Compound, Space group, Case, experiment, Functional, Result
Fe6CoAl, R3m, -, -, DFT-r2SCAN, heat of formation -0.15 eV per atom
hexagonal MgBi2Ba3O9, No. 194, -, -, r2SCAN+rVV10, magnetization M 0.00 Bohr magnetons per atom
rhombohedral InHgAsSe(11-20), No. 160, -, -, r2SCAN+rVV10, surface energy σ 0.48 J/m²
ErMgNi, P-62m, "(11-20) surface, slab: large", -, RPBE, DFT (RPBE) adsorption energy for H* -0.694 eV; ΔE_ads(CO) at the RPBE level -2.20 eV; RPBE adsorption energy difference ΔE_H − ΔE_CO 1.51 eV
monoclinic CuBaSe2, No. 14, -, -, r2SCAN+rVV10, magnetization M 0.00 Bohr magnetons per atom
triclinic NbTiBiO6, No. 1, -, -, DFT-HSE06, theoretical minimum direct band gap 3.84 eV; ρ_calc 6.14 g/cc; E_hull (compound itself excluded from the hull) 7 meV atom⁻¹
orthorhombic CdPtSc, No. 63, -, -, DFT-r2SCAN, ρ_calc 10.34 g/cc; E_hull (compound itself excluded from the hull) 1 meV atom⁻¹; E_coh per atom 4.48 eV per atom; electronic DOS g(E_F) 0.58 per eV per atom
cubic IrBiS, No. 198, -, "density = 12.41 g/cm³ (pyrite type, 298 K, ordered, X-ray density)", DFT-HSE06, theoretical minimum direct band gap 1.80 eV; ρ_calc 12.39 g/cc; E_hull (compound itself excluded from the hull) -27 meV atom⁻¹
triclinic Ag8Hg3Ge4WO16, No. 1, -, -, DFT-r2SCAN, ρ_calc 7.55 g/cc; E_hull (compound itself excluded from the hull) 218 meV atom⁻¹; E_coh per atom 3.78 eV per atom
monoclinic WSn3O6, No. 15, -, -, r2SCAN+rVV10, electron polaron level below the CBM 0.97 eV; energy gain on self-trapping of an excess electron 0.27 eV; E_ST (electron localised on a metal or metalloid) 0.27 eV
trigonal Hf5K4O12(10-11), No. 164, -, -, r2SCAN+rVV10, surface energy σ 1.18 J/m²
half-Heusler LuNiSb, F-43m, -, -, DFT-HSE06, theoretical minimum direct band gap 1.48 eV; theoretical band-gap energy (incl. SOC) 0.31 eV
orthorhombic CaTlBr3, No. 63, -, -, DFT-r2SCAN, magnetization M 0.00 Bohr magnetons per atom
orthorhombic Rh5Sc2Sb, No. 55, -, -, DFT-r2SCAN, magnetization M 0.00 Bohr magnetons per atom
Mg16B144PN15, R3m, -, -, DFT-r2SCAN, heat of formation -0.41 eV per atom
cubic Mo2HfO8, No. 198, -, -, DFT-r2SCAN, r2SCAN high-frequency relative permittivity 3.48